Computed values

compound  symmetry  method  result
monoclinic CrTiO3  P2/m  r2SCAN+U  largest atomic moment 2.95 μB; magnetisation 0.00 T; lead of parallel spins over the best other order -222 meV per magnetic atom
Rb3Co2O5  Cm  r2SCAN+U  largest atomic moment 2.87 μB; magnetisation 0.00 T; lead of parallel spins over the best other order -306 meV per magnetic atom
orthorhombic MgCoFeO4  Imma  r2SCAN+U  largest atomic moment 3.91 μB; magnetisation 0.16 T; lead of parallel spins over the best other order -222 meV per magnetic atom
CrMnOsAl  F-43m  r2SCAN  largest atomic moment 3.48 μB; magnetisation 0.00 T; size of the spin polarisation at Fermi level 0.0 %; lead of parallel spins over the best other order -197 meV per magnetic atom